DFT results

Formula  Case  Functional  Remark  Lower bound on log10 of the ratio of uptake rates, Cu(111) to SiOCH, at 350 °C  Upper limit of log10(R_Cu(111)/R_SiOCH) for uptake at 350 °C
bare Cu(111) vs. methylated amorphous SiO2 standing in for SiOCH, σ(Si-CH3) = 2.8 nm⁻², σ(OH) = 1.4 nm⁻²  initial uptake of Co(CO)3(NO) with no inhibitor, under 10 Pa of precursor  transition-state theory on r2SCAN+rVV10 (no better than guessing on published processes)  this method missed its lab check on sticking probabilities; first steps on ideal surfaces, not a film's selectivity; one patch of a glass that a learned potential made; the limits are for a further step that takes 1 s or no time; the slab may have a lower form; this approach missed its lab check on selectivity  11.0  12.4